DFT results

Formula	Space group	Case	Theory	Remark	Result
iron nitride Fe3N2	I4/mmm	spins ferromagnetic	PBEsol	-	total magnetic moment per atom 1.1 μ_B/atom
KNaPH	P3m1	-1.5% uniaxial strain along [11-20]	LDA	-	calculated energy gap 0.9 eV
PbSrPBr	R3m	+0.5% uniaxial strain along [1-100]	vdW-DF-cx	-	electron band mass 0.28 m_e
intermetallic Sc3Zn	Pm-3m	-	optPBE-vdW	-	frequency of the lowest Γ-point optical mode (negative values denote imaginary frequencies) 127.6 cm-1
InLuGe2O7	C2/m	on the lattice of InScGe2O7	r2SCAN	-	R at 589 nm 9.342 %; optical constant n at 589 nm 1.880; imaginary part of the refractive index at 589 nm 0.000; optical constant n at 193 nm 2.180; imaginary part of the refractive index at 193 nm 0.363
thallium zinc fluoride Tl2ZnF4	I4/mmm	-1% biaxial strain in the (001) plane	HSE06+BSE	-	optical transition energy (median) 6.533 eV
Ni2CuAl4	C2/m	-	rev-vdW-DF2	-	density of states within about 0.2 eV of the Fermi energy 0.338 states/eV per atom
cadmium gallium bismuth oxide Cd2GaBiO6	R3	-	PBEsol	-	VRH shear modulus G 59.30 GPa; VRH-averaged elastic modulus E 156.5 GPa; second-order elastic constant C11 266.8 GPa; second-order elastic constant C12 135.4 GPa; second-order elastic constant C13 93.81 GPa; second-order elastic constant C33 172.5 GPa
sodium niobium sulfide NaNbS2	P-6m2	-3% biaxial strain in the (0001) plane	r2SCAN	doubtful	hole conductivity effective mass (directional harmonic mean) 0.725 m_e
CH4	I-43m	at 1 GPa	non-SCC DFTB+LJ (tight binding)	-	calculated energy gap 20.0 eV
Be4FeGe	F-43m	-	r2SCAN	-	cell volume per atom 9 Å³ per atom
Fe3Ni5	P4/mmm	-	PBEsol	-	calculated density 8.974 g cm⁻³; ⟨d_NN⟩ 2.468 Å; cell parameter a 2.470 Å; lattice parameter c 13.98 Å; mean distance d_avg of the 12 nearest atoms from the Fe site 2.471 Å
intermetallic Cu7In	Fm-3m	-	GFN1-xTB (tight binding)	without LO-TO splitting	highest-frequency Γ mode without LO–TO splitting 197 cm-1
intermetallic MnFe4Co3	Pmm2	-	MEAM (force field)	-	cell volume per atom 12 Å³ per atom
intermetallic WCo5	Cmmm	-	PBEsol	-	cell volume per atom 11 Å³ per atom
intermetallic BaHgIn	C2/m	on the lattice of BaZnIn	WC	-	density of states within about 0.2 eV of the Fermi energy 0.640 states/eV per atom